Calculated properties

monoclinic PtSe$_4$Ta (space group P2/m) | PBE+D3(BJ) | calculated bandgap 0.00 eV